Calculated properties

## Sr$_3$BPO$_3$ in P6$_3$/mmc
DFT (LDA) results
theoretical band gap: 1.87 eV

## Nb4AlSnC2 in P-6m2
DFT (LDA) results
volume: 14.8 Å³/atom